formula	space group	functional	remark	average volume per atom [Å³/atom]
tetragonal Au3 Ta1 Zn2	P4/mmm, tetragonal	OFR2	-	16.0
trigonal Al2 Pd1 Pt3 Zr2	P3m1, trigonal	EAM (force field)	doubtful: it relaxed to a cell whose proportions differ from the given one's by over 8%	18.6
hexagonal In1 Pd5	P-62m, hexagonal	vdW-DF3-opt1	-	15.5
orthorhombic Ba2 Co3 S5	Cmmm, orthorhombic	r2SCAN meta-GGA	not the ground state	24.1